DFT results

Formula & Symmetry & System & Method & Remark & Result \\
\hline
the gas-phase reaction Cd(OiPr)2 → Cd(OiPr) + OiPr & - & - & a collision-limit estimate on ωB97M(2)//PBE0-D3(BJ) & not checked against measurements & upper bound on log10(k∞/s⁻¹) at 200 °C -12.9; upper bound on log10(k∞/s⁻¹) at 300 °C -7.2; upper bound on log10(k∞/s⁻¹) at 400 °C -3.1 \\
gaseous BCl(NH2)⁻ & - & singlet, anion of: amidochloroboron & ωB97X-D3(BJ) & - & zero-point energy 0.784 eV; harmonic wavenumber of the lowest-frequency vibration 350 cm⁻¹; highest harmonic vibrational frequency 3706 cm⁻¹ \\
diamond cubic Si & Fd-3m & B on Si's site, charge -1, no free-carrier scattering, 1e20 defects/cm³ & r2SCAN + T-matrix and Boltzmann transport & this method missed its lab check on dopants that give free carriers & lattice thermal conductivity at 300 K with defect scattering from the mass difference only 144 W/m-K; phonon thermal conductivity at 300 K with defect-induced force-constant changes but no mass difference 141 W/m-K \\
amorphous HfO2 with 6.7 OH per nm² & - & reaction SnCl4 → SnCl3* + Cl*, 1.19 nm² cell & ωB97M-V//r2SCAN+rVV10 & r2SCAN+rVV10 missed its lab check on barriers; one patch of a glass that a learned potential made & reaction barrier from the adsorbed state 0.89 eV; ΔE‡ relative to the separated reactants -1.29 eV \\
methylated amorphous SiO$_2$ with 2.8 × 10¹⁴ Si-CH$_3$/cm² and 1.4 × 10¹⁴ OH/cm² (SiOCH model) & - & dicarbonyl(cyclopentadienyl)(ethyl)ruthenium adsorbed on a full inhibitor layer of acetic acid (bound by AcOH + OH* → C2H3O2* + H2O; 0.7 per nm²), 1.45 nm² supercell, gas pressure 10 Pa & transition-state theory on rev-vdW-DF2//r2SCAN+rVV10 & not checked against measurements; one patch of a glass that a learned potential made; the slab may have a lower form; with estimated vibrations & log10 of the equilibrium fractional coverage by the intact molecule at 250 °C, ignoring reactions -9.7 \\
TiSi2 & Fddd & interstitial Cl, most stable site, Cl takes a site of Si and pushes that atom out, Cl next to 5 Ti and 10 Si, host Si displaced off the lattice sites, Cl taken from HCl with release of H2 & PBEsol on rescaled r2SCAN geometries & not checked against measurements & solution energy without ZPE correction 4.46 eV; E$_{sol}$ incl. r2SCAN ZPE 4.46 eV \\
non-crystalline InGaZnO$_4$ & - & O atom (neighbours Zn at 2.06 Å (which has 4 O), In at 2.08 Å (5 O), In at 2.16 Å (6 O), In at 2.41 Å (6 O)), quenched sample no. 1, free of defects, convolved with a 1 eV broadening function, energies calibrated on the observed peak of ZnO & r2SCAN with half a core hole & such values missed their lab check; a learned potential made the glass & leading-edge position of the O K-edge XAS at σ$_{abs}$ = 0.25 Mb 531.36 eV; centroid energy of the O K-edge absorption spectrum between 528 and 548 eV 538.30 eV; O K-edge XAS peak position (1st of 2 peaks) 533.5 eV; energy of the 2nd of 2 peaks in the O K-edge XANES 539.5 eV \\
bare alpha-Al$_2$O$_3$ (0001) & - & surface O atom (bonded to 5 Al; 2.2 Å below the adsorbate-free surface's top heavy atom; one of 2 alike) beside reacted HCOOH (split into CHO2 (on Al) and H (on O)), 0.73 nm⁻² coverage & HSE06 ΔSCF on r2SCAN+rVV10 geometries & other products may be lower & O 1s XPS peak position on a binding-energy scale zeroed at the adsorbate-free surface's vacuum level and calibrated with one measured line 535.58 eV; O 1s relative binding energy (substrate line set to zero) 0.35 eV \\
reaction GeCl$_3$(g) + e⁻ → GeCl$_2$⁺(g) + Cl(g) + 2e⁻ & - & - & ωB97M-V//ωB97X-D3(BJ) & not checked against measurements & thermochemical threshold at 0 K 12.02 eV \\
clean W(110) surface & - & reaction Mo(MeCp)(CO)2(NO) → O* + C8H7MoNO2* (Mo(MeCp)(CO)2(NO) = dicarbonyl(methylcyclopentadienyl)(nitrosyl)molybdenum) at a full inhibitor layer of bis(dimethylamino)dimethylsilane (bound by SiMe2(NMe2)2 → SiC4H12N* + C2H6N*; 1.3 per nm²), cell footprint 1.48 nm² & r2SCAN+rVV10 & an unconfirmed saddle; the inhibitors move aside, over an unknown barrier & q$_B$(reacting N, TS) from Bader charge analysis -0.91 e; q$_B$(reacting O, TS) from Bader charge analysis -0.87 e \\
the reaction Al(CH3)3* + MoO2Cl2* → Al(CH3)3Cl* + MoO2Cl* on Mo(110) & - & - & harmonic transition-state theory on RPBE//rev-vdW-DF2 & a pose with a barely broken bond is lower; only an estimate, as no saddle converged & lg(k$_{rev}$/s⁻¹) at 300 °C, site-normalised, unit coverages 4.2 \\
gas-phase reaction Hf(NMe2)3(NSi2H6) → Hf(NMe2)3 + NSi2H6 & - & NSi2H6: disilylamido & ωB97M-V//PBE0-D3(BJ) & not checked against measurements & bond strength as the dissociation enthalpy at T = 298 K 497.6 kJ mol⁻¹; reaction Gibbs energy, Δ$_r$G, at T = 298 K and p = 1 bar 439 kJ mol⁻¹; reaction Gibbs energy, Δ$_r$G, at T = 500 K and p = 1 bar 399 kJ mol⁻¹; reaction Gibbs energy, Δ$_r$G, at T = 700 K and p = 1 bar 360 kJ mol⁻¹ \\
H-loss channel forming NF⁻ in DEA to gaseous NHF & - & - & CCSD(T)//ωB97X-D3(BJ) & not checked against measurements & thermochemical threshold at 0 K 2.95 eV \\
amorphous InGaZnO_x (In/Ga/Zn molar ratio 5/1/6) & - & O atom (neighbours Zn at 1.94 Å (which has 4 O), Zn at 2.01 Å (5 O), Zn at 2.04 Å (4 O), In at 2.05 Å (4 O)), pristine structure from quench run 4 & DFT (r2SCAN) & not checked against measurements; a learned potential made the glass & initial-state O 1s binding energy relative to the average for oxygen in the defect-free film 0.13 eV \\
gas-phase reaction Al(hfac)(CH3)2 → Al(hfac)(CH3) + CH3 & - & hfac: hexafluoroacetylacetonate & a collision-limit estimate on ωB97M(2)//PBE0-D3(BJ) with Lindemann falloff & not checked against measurements & upper-limit log10 k (k in s⁻¹) at 300 °C with 100 Pa of N$_2$ as bath gas -5.8 \\
perovskite (SrTiO$_3$)_8 containing 4 substitutional Ca at Sr positions & - & one quasi-random cell, (001) film at +2% biaxial strain, space group Pm, pseudocubic axes a ≤ b, single domain at 0 K and fixed strain & DFT (LDA) & the same calculation in r2SCAN+rVV10 missed its lab check; the perovskite cell's tilts and polarity may come from its cation order; for one orientation of the dopants; the cell is polar, so this may be a frozen ferroelectric's response; omits the quantum motion that keeps real SrTiO3 non-polar & directionally averaged static relative permittivity ε$_r$ 63.3; out-of-plane static κ 60.7; a-axis static dielectric constant 34.4; ε$_b$(0) 94.9; c-axis static dielectric constant 60.7 \\